Calculated properties

Ru hopping along the coincidence-site interface of Cu(111) with Si-terminated cubic 3C-SiC(111) (13:9 heterointerface supercell, azimuthal angle 13.9°, misfit strain of -1.4% and -1.4% accommodated in SiC) was studied in DFT (PBEsol) (remark: the same calculation in r2SCAN missed its lab check; an idealized interface; may depend on the cell's width), where its segregation energy from the energetically most favorable site in bulk copper (negative if exothermic) equals -0.99 eV.
H at the interface of a Σ13 (510)[001] symmetric tilt bicrystal of fcc Cu (solute concentration per unit boundary area: 1.02 nm⁻²) was studied in r2SCAN meta-GGA (remark: this method missed its lab check), where its lowest segregation energy E_seg,min with respect to the most stable solute site in bulk Cu (negative if bound) equals -0.29 eV.